Computed values

A (021) slab of orthorhombic BaCu$_{3}$S$_{3}$ (Cmcm, #63) (slab: large) was studied in the study of adsorption in HSE06+D4 (starting from r2SCAN's structures), where its adsorption energy of H by HSE06+D4 equals -0.77 eV.

Within r²SCAN, orthorhombic ScSeF (Cmcm, #63) is found to have a bulk modulus of 69 GPa.

rhombohedral ordered Ga$_{0.25}$Al$_{1.75}$O$_{3}$ (R$\bar{3}$, #148) was studied in HSE, where its calculated band gap equals 7.41 eV.

monoclinic Mg$_{3}$Co$_{3}$(AsO$_{4}$)$_{4}$ (P2$_{1}$/c, #14) was studied in r2SCAN+U, where its largest atomic moment equals 2.56 μB, its magnetisation equals 0.00 T and its lead of parallel spins over the best other order equals -6 meV per magnetic atom.

Within r²SCAN, the (001) surface of MgTiPt2 (P4/mmm) is found to have a work function of 3.64 eV.

A (111) slab of tetragonal Hf$_{2}$ZrSi$_{2}$ (P4/mbm, #127) was studied in r²SCAN, where its work function equals 4.15 eV.

Sr2YRuO6 (P21/c) was studied in r²SCAN, where its volume equals 13.7 Å³ per atom.

A (211) slab of orthorhombic CaGa$_{2}$S$_{4}$ (Imma, #74) was studied in r²SCAN (remark: perhaps lowered by a distortion), where its surface energy equals 0.10 J/m².

orthorhombic AcIr$_{2}$Ga$_{4}$ (Pnma, #62) was studied in r²SCAN, where its calculated band gap equals 0.00 eV.

Within r²SCAN, the (100) surface of SrNbO3 (Pnma) is found to have a work function of 2.72 eV.

FeB-type ZrGe was studied in r²SCAN, where its formation energy equals -0.88 eV per atom.

Within r²SCAN, tetragonal ScMn$_{2}$Ga$_{5}$ (I4/mmm, #139) is found to have a formation energy of -0.37 eV per atom.

The (31-2) surface of Hf2Ti3C4 (C2/m) was studied in r²SCAN, where its work function equals 3.68 eV.

A (10$\bar{1}$3) slab of trigonal SrCa$_{5}$O$_{6}$ (P$\bar{3}$m1, #164) was studied in r²SCAN, where its surface energy equals 0.89 J/m².

monoclinic Ga$_{2}$Te$_{3}$ (Cc, #9) was studied in r²SCAN, where its electronic permittivity by r2SCAN equals 9.57.

Within r²SCAN, monoclinic Hf$_{2}$Co$_{3}$Ni$_{4}$ (C2/m, #12) is found to have a volume of 12.6 Å³ per atom.

A Sb atom occupying a Si lattice site in wadsleyite (Mg$_{2}$SiO$_{4}$) (Imma, #74) was studied in r2SCAN, against HSE06's band edges, where its defect's donor level, below the conduction-band bottom equals 3.30 eV, its defect's acceptor level, above the valence-band top equals 4.12 eV and its defect's deepest level, from the nearer band edge equals 3.30 eV.

Ca4ZrTi3O12 (P-1) was studied in HSE, where its formation energy equals -3.30 eV per atom.

orthorhombic TaNiGe (Pnma, #62) was studied in GGA-PBEsol, where its density equals 12.50 g/cm³, its energy above competing phases equals -80 meV/atom and its states at Fermi level equals 0.48 per eV per atom.

Within r²SCAN, tetragonal BiAsO$_{4}$ (I4$_{1}$/amd, #141) is found to have a density of 6.76 g/cm³, an energy above competing phases of 17 meV/atom and a cohesive energy of 4.16 eV/atom. As measured, BiAsO4 (phase not stated) has a density of 7.14 g/cm³.

Within r²SCAN, a (011) slab of orthorhombic TiAsTe (Immm, #71) is found to have a surface energy of 0.35 J/m².

Within HSE, MgZnSe2 (I-42d) is found to have a calculated least direct gap of 2.97 eV, a calculated band gap with spin-orbit coupling of 2.84 eV, a density of 4.16 g/cm³ and an energy above competing phases of 12 meV/atom.

Within r2SCAN+rVV10, trigonal Ba$_{2}$Cd$_{6}$In (P$\bar{3}$m1, #164) is found to have a shear modulus of 12 GPa and a Young's modulus of 34 GPa.

Within r²SCAN, a (221) slab of L12 FeNi$_{3}$ is found to have a work function of 4.55 eV.

Within HSE, magnetoplumbite-type SrCo$_{12}$O$_{19}$ is found to have a calculated least direct gap of 0.91 eV and a calculated band gap with spin-orbit coupling of 0.88 eV.

triclinic Bi$_{7}$Ta$_{3}$O$_{18}$ (P1, #1) was studied in HSE, where its calculated band gap equals 3.66 eV.

Within r2SCAN, against HSE06's band edges, Ag on Be's site in MgBeSn2P4 (I-4) is found to have a defect's donor level, below the conduction-band bottom of 1.79 eV, a defect's acceptor level, above the valence-band top of 0.59 eV, a defect's deepest level, from the nearer band edge of 0.59 eV, a peak of the defect's emission of 1.16 eV and a defect's classical barrier to capture of 2.88 eV.

Within r²SCAN, monoclinic MgIrO$_{4}$ (P2$_{1}$/c, #14) is found to have a largest atomic moment of 0.76 μB, a magnetisation of 0.00 T, a size of the spin polarisation at Fermi level of 0.00 % and a lead of parallel spins over the best other order of -73 meV per magnetic atom.

Interstitial Pd in hexagonal ZnTe (P6$_{4}$22, #181) was studied in the study of a defect (r2SCAN+rVV10, against HSE06's band edges), where its defect's formation energy in mid-gap, under the growth that favours it equals 0.87 eV and its interstitial's formation energy in mid-gap, from its element equals 0.24 eV.

Within HSE06, as a correction to r2SCAN+rVV10, a (001) slab of tetragonal AgIn$_{3}$Sb$_{2}$Te$_{2}$ (P$\bar{4}$m2, #115) is found to have an ionisation energy by HSE06 of 5.07 eV and an electron affinity by HSE06 at the most stable face of 4.45 eV.

Within r²SCAN, a (100) slab of tetragonal LiGeBO$_{4}$ (I$\bar{4}$, #82) is found to have a surface energy of 1.67 J/m².

tetragonal K$_{3}$Mg$_{2}$F$_{7}$ (I4/mmm, #139) was studied in r2SCAN+rVV10, where its net magnetic moment equals 0.00 μB per atom.